Computed values

## *CFO → *CO + *F over Rh(100)
harmonic transition-state theory on rev-vdW-DF2 results
remark: this method missed its lab check on barriers; the saddle is mainly another motion than the bond's breaking
log10 of the forward rate coefficient in s⁻¹ at 200 °C: 8.1
log10 of the forward rate coefficient in s⁻¹ at 300 °C: 9.1
log10 of the forward rate coefficient in s⁻¹ at 400 °C: 9.9
log10(k_rev/s⁻¹) at 300 °C, per site at unit coverages: 1.2

## elementary step MoO2Cl2* + B* ⟶ MoO2Cl* + BCl* on B-precovered Mo(110) at 23.2 B per nm², surface cell area 1.12 nm²
harmonic transition-state theory on rev-vdW-DF2 results
remark: this method missed its lab check on clean surfaces' barriers; the barrier may be far too high, as the path may not begin at the reactant's lowest pose; may be too fast, as any rise to the separated fragments isn't counted
log10 of the forward reaction rate per site in s⁻¹ at unit coverages and 200 °C: 0.8
log10 of the forward reaction rate per site in s⁻¹ at unit coverages and 300 °C: 2.9
log10 of the forward reaction rate per site in s⁻¹ at unit coverages and 400 °C: 4.3

## reaction Si2Cl6* → SiCl2SiCl3* + Cl* on Si-terminated CoSi2(111) precovered with 1.3 iPr-amd per nm², 1.49 nm² cell, iPr-amd: N,N'-diisopropylacetamidinate
harmonic transition-state theory on rev-vdW-DF2 results
remark: this method missed its lab check on clean surfaces' barriers; may be too fast, as any rise to the separated fragments isn't counted
log10 of the forward rate coefficient in s⁻¹ at 200 °C: 5.8
log10 of the forward rate coefficient in s⁻¹ at 300 °C: 7.0
log10 of the forward rate coefficient in s⁻¹ at 400 °C: 7.7
log10 of the unblocked reaction probability per gas-surface encounter at 300 °C (no blocking by the layer): -5.9

## reaction Mo((CH3)3CN)2(N(CH3)2)2* → Mo((CH3)3CN)2(CH3NCH2)(N(CH3)2)* + H* on Si-terminated tetragonal MoSi2(112) precovered with 19.4 Mo per nm², surface cell area 1.65 nm²
harmonic transition-state theory on RPBE//rev-vdW-DF2 results
remark: an adsorbed state may be short-lived; only an estimate, as no saddle converged; may be too fast, as any rise to the separated fragments isn't counted
log10 of the forward rate coefficient in s⁻¹ at 200 °C: 10.2
log10 of the forward rate coefficient in s⁻¹ at 300 °C: 10.7
log10 of the forward rate coefficient in s⁻¹ at 400 °C: 11.1